First-principles data

tetragonal Hf4C3N in P4/mmm; PET-MAD-S 1.6 (machine-learned potential); E_form -1.37 eV per atom
normal spinel MgAl2O4; PET-OMAD-S (machine-learned potential); mean κ_lat (T = 300 K) 30.74 W/m·K; average κ_L at 300 K (isotopically pure) 31.14 W/m·K; vs measured: thermal conductivity = 15 W/(m K) (ceramic)
Hf3S3Se2Te in P3m1, +1.5% biaxial strain in the (0001) plane; r2SCAN+D3(BJ)-ATM; volume 25.4 A^3/atom
monoclinic Mg3Zn2S2SeTe2 in Cm; PET-OMat-S (machine-learned potential); shear sound speed (polycrystalline) 2.224 km s⁻¹; Debye temperature from elastic constants 248.8 K
Sc4SnO8 in C2/m; PBEsol; hole effective mass m_h* harmonically averaged over directions 3.850 m0; modulus of rigidity (Hill average) 42.73 GPa; VRH Young's modulus 114.1 GPa; polycrystalline Poisson's ratio ν (Hill average) 0.335; aggregate compressional wave velocity V_P 6.524 km s⁻¹
orthorhombic NiB in Cmcm, under uniaxial strain of -1.5% in the [010] direction; PBEsol; mean density of states in a window of roughly ±0.2 eV centred on E_F 0.287 states/eV per atom; average v_F 4.442 10⁵ m/s; strain energy 2.151 meV per atom; applied uniaxial stress (σ > 0 for tension) -6.005 GPa
FePTe in P21/c, on the lattice of FeAsTe; PBEsol; frequency of the lowest Γ-point optical mode (negative values denote imaginary frequencies) 103.7 cm^-1
SnBrI3 in P21, at 1 GPa; r2SCAN+D3(BJ) (remark: doubtful; without LO-TO splitting); ω_max(Γ) 257 cm^-1
cubic K3TlBr4 in Pm-3m; PET-OMAD-S (machine-learned potential); E_form -1.60 eV per atom
orthorhombic Ba2Cu3S5 in Cmmm, +1% equibiaxial strain in (001); HSE06; theoretical bandgap 0.00 eV
orthorhombic Ca2Pd2Si in Immm; r²SCAN (remark: doubtful); mean density of states in a window of roughly ±0.2 eV centred on E_F 0.450 states/eV per atom
monoclinic PtNiCuAl2 in Cm; r2SCAN+rVV10; volume 14.3 A^3/atom
RbCdPO4 in I-4; MACE-MPA-0+D3(BJ) (machine-learned potential) (remark: without LO-TO splitting); ω_max(Γ) 970 cm^-1
trigonal NaLiBe2Sb2 in P-3m1, under uniaxial strain of +2.4% in the [11-20] direction; DD-RSH-CAM; theoretical bandgap 1.18 eV
ZrSn2O6 in P-31m; r²SCAN (remark: doubtful); hole effective mass m_h* harmonically averaged over directions 1.373 m0
Al2CTe in P-4m2; vdW-DF2; mean density of states in a window of roughly ±0.4 eV centred on E_F 0.174 states/eV per atom